Computed values

HSE06 on r²SCAN geometries predicts that an In atom (bonded to 5 O at 2.05 to 2.29 Å) in underdense amorphous InGaZnO₄ of density 4.75 g/cm³ (pristine, quenched model 6) (remark: such values missed their lab check, which had only other elements; a learned potential made the glass) has a quadrupole coupling C_Q of ¹¹⁵In of 268 MHz.